Hf2Nb2CN2 (space group Imm2) by HISS → density of states within about 0.4 eV of the Fermi level 0.291 states/eV per atom